Calculated properties

Calculations on AgSbTe (#62) with PBEsol yield an E$_f$ of 0.02 eV atom⁻¹.
With AM05, we obtain for BaCoRhP$_2$ (#119) (remark: doubtful: it includes the strain energy of another functional's geometry) an E$_f$ of -0.92 eV atom⁻¹.
With PET-OMat-S (machine-learned potential), we obtain for Hf$_6$PtPd (#200) an E$_f$ of -0.39 eV atom⁻¹.
With HSE06, we obtain for CoSn$_2$ (cobalt distannide) (#140) an E$_f$ of 0.17 eV atom⁻¹.